Crystal; Space group; Case; Theory; Remark; Result; expt.
AlSSe2TeTlZn; No. 1; -; r2SCAN+rVV10; -; V/N 26.5 Å^3/atom; -
As10P2Ru3; No. 2; -; SevenNet-l3i5 (machine-learned potential); -; bulk modulus B_0 110 GPa; -
CaPb2SnTe4; No. 123; -2.4% equibiaxial strain in (001); PBEsol; doubtful; "average ε_∞ 28.95; n_∞ (orientational average) 5.380"; -
AgCu3Ti2; No. 187; -; PET-OMAD-S (machine-learned potential); -; "Voigt–Reuss–Hill shear modulus 48.47 GPa; polycrystalline Young's modulus (Hill) 129.9 GPa; largest normal-mode wavenumber at the simulation cell's Brillouin-zone center 282.5 cm⁻¹; ΔE_mix vs. P6/mmm TiCu2 and P6/mmm TiAg2 34.37 meV per atom; ν (Hill average) 0.340; longitudinal sound speed in the polycrystalline material 5.011 km s⁻¹"; -
Ta2Ru; P4/mmm; -; HSE12; -; density of states N(E) averaged over approximately E_F ± 0.2 eV 0.377 states/eV per atom; -
Al2HfTa; No. 123; -; OFR2; -; density of states N(E) averaged over approximately E_F ± 0.2 eV 0.577 states/eV per atom; -
TaMoIr2; Cmmm; -; r2SCAN-L; -; V/N 15.5 Å^3/atom; -
Zn3Cd3SeTe5; P3m1; -; r2SCAN; -; calculated lowest direct bandgap 0.742 eV; -
GaLa2Rh; No. 123; -; WC; -; V/N 23.9 Å^3/atom; -
AuTi3; No. 63; keeping the Ti3Rh lattice; HSE06; -; calculated bandgap 0.00 eV; unstrained AuTi3 (A15, Pm-3n): band gap = 0 eV (a metal, no gap)
BiSbSc2Se4Te2; No. 8; -; HSE06+D3(BJ); -; calculated bandgap 0.88 eV; -
ScInAl2N4; C2/m; +2% biaxial strain in the (001) plane, other dimensions held; BLYP; -; calculated bandgap 1.90 eV; -